According to r2SCAN, Mn_Al at the Σ3 (112)[1-10] STGB in CsCl-type IrAl (most open Al substitutional site, solute coverage 1/0.88 nm⁻²) (remark: not checked against measurements) has a segregation energy from substitutional solution in the IrAl bulk (negative when the solute is bound) of 0.12 eV.